Computed values

Task: estimate the PBEsol result for Mg2AuAgY4 (#129) (2/2 superlattice).
Answer: mean density of states in a window of roughly ±0.4 eV centred on EF 1.001 states/eV per atom

Q: What does MS0 give for Mg4ZnSiAl4 (#47) (1/1 superlattice) (remark: doubtful)?
A: The mean density of states in a window of roughly ±0.4 eV centred on EF is 0.357 states/eV per atom.

Q: What does LDA give for AgKCsF5 (#25) (2/2 superlattice)?
A: The mean density of states in a window of roughly ±0.4 eV centred on EF is 0.442 states/eV per atom.

Task: estimate the LDA result for IrCu3 (#194).
Answer: mean density of states in a window of roughly ±0.4 eV centred on EF 0.920 states/eV per atom

Task: estimate the SG4 result for Cu6SiGe (#25) (1/1 superlattice).
Answer: mean density of states in a window of roughly ±0.4 eV centred on EF 0.269 states/eV per atom

Task: estimate the PBEsol result for Co2Cu3Pd3 (Pmmm) (1 + 1 superlattice).
Answer: mean density of states in a window of roughly ±0.4 eV centred on EF 1.097 states/eV per atom, spin polarization ratio near the Fermi energy -68.66 % and maximum site-projected spin moment 1.990 Bohr magnetons

Task: estimate the HSEsol result for GaZnTi (#194).
Answer: mean density of states in a window of roughly ±0.4 eV centred on EF 0.284 states/eV per atom

Task: estimate the PBEsol result for Mg2SrBaSi2 (#99).
Answer: mean density of states in a window of roughly ±0.4 eV centred on EF 0.167 states/eV per atom

Task: estimate the r2SCAN result for PtYSi2 (#63).
Answer: mean density of states in a window of roughly ±0.4 eV centred on EF 0.296 states/eV per atom

Task: estimate the PBEsol result for Nb3Ta3Te2 (#155) (1/1 superlattice).
Answer: mean density of states in a window of roughly ±0.4 eV centred on EF 0.520 states/eV per atom

Task: estimate the r2SCAN-L result for Ga3Rh2Ir (#123).
Answer: mean density of states in a window of roughly ±0.4 eV centred on EF 0.423 states/eV per atom

Q: What does MS0 give for delta-SnAu (#194)?
A: The mean density of states in a window of roughly ±0.4 eV centred on EF is 0.320 states/eV per atom.

Q: What does r2SCAN give for MnCoFe6Pd2Ni2 (Pm) (2 + 2 superlattice)?
A: The mean density of states in a window of roughly ±0.4 eV centred on EF is 0.727 states/eV per atom, the spin polarization ratio near the Fermi energy is -61.48 % and the maximum site-projected spin moment is 3.340 Bohr magnetons.

Task: estimate the TASK result for PbPtPdYb (#123) (2/2 superlattice).
Answer: mean density of states in a window of roughly ±0.4 eV centred on EF 0.376 states/eV per atom

Q: What does r2SCAN give for V2Ru3Ir3 (R-3m) (2 + 2 superlattice)?
A: The mean density of states in a window of roughly ±0.4 eV centred on EF is 0.781 states/eV per atom.

Task: estimate the mBEEF result for NiRu (#129).
Answer: mean density of states in a window of roughly ±0.4 eV centred on EF 1.282 states/eV per atom

Task: estimate the r2SCAN-L result for GaMnB (#12).
Answer: mean density of states in a window of roughly ±0.4 eV centred on EF 0.388 states/eV per atom

Task: estimate the TASK result for cubic perovskite NbCaO3 (#221).
Answer: mean density of states in a window of roughly ±0.4 eV centred on EF 0.232 states/eV per atom

Task: estimate the PBEsol result for TlZn2Ta (#123).
Answer: mean density of states in a window of roughly ±0.4 eV centred on EF 0.311 states/eV per atom and maximum zone-centre phonon frequency ω_max of the modelled cell 195.4 cm⁻¹

Q: What does MS2 give for Pd2B (Pnnm)?
A: The mean density of states in a window of roughly ±0.4 eV centred on EF is 0.265 states/eV per atom.

Q: What does r2SCAN give for CuFe3Sb4Te4 (#6) (remark: not the ground state)?
A: The mean density of states in a window of roughly ±0.4 eV centred on EF is 0.366 states/eV per atom, the spin polarization ratio near the Fermi energy is -67.11 % and the maximum site-projected spin moment is 2.919 Bohr magnetons.

Q: What does r2SCAN give for NiCoTa4 (#67) (1/1 superlattice)?
A: The mean density of states in a window of roughly ±0.4 eV centred on EF is 0.855 states/eV per atom.

Task: estimate the LDA result for LuYGe2 (#51) (1/1 superlattice).
Answer: mean density of states in a window of roughly ±0.4 eV centred on EF 0.500 states/eV per atom

Task: estimate the rSCAN result for GaInNAs (#156).
Answer: mean density of states in a window of roughly ±0.4 eV centred on EF 0.079 states/eV per atom

Task: estimate the r2SCAN result for Pt6PdCoSi4 (#6).
Answer: mean density of states in a window of roughly ±0.4 eV centred on EF 0.315 states/eV per atom

Q: What does HSE06 give for MoAs (I41md)?
A: The mean density of states in a window of roughly ±0.4 eV centred on EF is 0.486 states/eV per atom, the VRH shear modulus G is 105.0 GPa, the polycrystalline Young's modulus (Hill) is 270.6 GPa, the C11 is 353.5 GPa, the C12 is 175.3 GPa and the C13 is 147.3 GPa.

Task: estimate the optB86b-vdW result for CuZr4P (#124).
Answer: mean density of states in a window of roughly ±0.4 eV centred on EF 0.929 states/eV per atom

Task: estimate the r2SCAN result for Al4IrNiLu2 (#12) (2/2 superlattice).
Answer: mean density of states in a window of roughly ±0.4 eV centred on EF 0.453 states/eV per atom

Q: What does r2SCAN+SOC give for Nb4TiHf (#38) (1/1 superlattice)?
A: The mean density of states in a window of roughly ±0.4 eV centred on EF is 1.375 states/eV per atom.

Task: estimate the LDA (VWN) result for ZnFrAs (#187).
Answer: mean density of states in a window of roughly ±0.4 eV centred on EF 0.086 states/eV per atom

Q: What does optB88-vdW give for CoAg2NiAl4 (Pmmm)?
A: The mean density of states in a window of roughly ±0.4 eV centred on EF is 0.377 states/eV per atom, the spin polarization ratio near the Fermi energy is -4.08 % and the maximum site-projected spin moment is 0.178 Bohr magnetons.

Task: estimate the BEEF-vdW result for β-AuTi3.
Answer: mean density of states in a window of roughly ±0.4 eV centred on EF 1.186 states/eV per atom